Calculated properties

| crystal | space group | functional | vt (polycrystal) [km s⁻¹] | elastic Debye temperature θD [K] |
|---|---|---|---|---|
| BaCaMo2O8 | I-4 | PET-OMat-S (machine-learned potential) | 2.282 | 305.8 |
| Nb4Rh4BiSb3 | P-43m | PET-OMat-S (machine-learned potential) | 1.828 | 225.1 |
| InAlSe3 | Cc | PBEsol | 1.848 | 205.1 |
| Cd2GeSiAs2P2 | C2 | PET-OMAD-S (machine-learned potential) | 2.551 | 298.9 |